First-principles data

r2SCAN, from the optical spectrum run on MgPd4Ga3 in Im-3m, #229 finished: Drude plasma frequency = 7.25 eV
hybrid DFT (HSE06) run on LiLaO(OH)2 in P21/m, #11 finished: total magnetic moment per atom = 0.00 μ_B/atom
DFT (PBEsol) run on ReZn6 in Fm-3m, #225 finished: λ⟨ω²⟩ = 57 meV², Allen–Dynes logarithmic average frequency = 15.4 meV
r2SCAN+rVV10 run on Rb2AgAsCl6 in I4/m, #87 finished: calculated band gap = 1.52 eV
hybrid DFT (HSE06) run on Sr2ClF3 in P-3m1, #164 finished: calculated band gap = 7.57 eV
DFT (r2SCAN) run on LiAlBr4 (lithium aluminum bromide) in P21/m, #11 finished: calculated density = 3.22 g/cm^3, energy relative to the most stable decomposition products = -45 meV atom⁻¹, atomisation energy per atom = 3.21 eV/atom
DD-RSH-CAM with spin-orbit coupling run on Ga4P4Se3S13 in P1 finished: calculated DD-RSH-CAM minimum direct gap minus fundamental gap = 0.00 eV
DFT (r2SCAN) run on CdGa2I2Br6 in P-3 finished: maximum eigenvalue of the hole effective-mass tensor = 32.16 m₀, hole density-of-states effective mass = 13.98 m₀, energy separation between the highest and second-highest valence bands at the VBM k-point = 0.20 eV, minimum VB1–VB2 splitting over states near the VBM = 0.00 eV
DFT (r2SCAN) run on Li4Si in I4/m, #87 finished: formation energy per atom = -0.23 eV/atom
DFT (r2SCAN) run on Ba2IrB in Cmce, #64 finished: volume = 29.9 Å^3/atom
DFT (r2SCAN) run on CaRhBe4Ge2 in P4/mmm, #123 finished: total magnetic moment per atom = 0.00 μ_B/atom
hybrid DFT (HSE06) run on RbInMo2O8 (rubidium indium molybdate) in P-3, #147 finished: calculated minimum direct band gap = 5.71 eV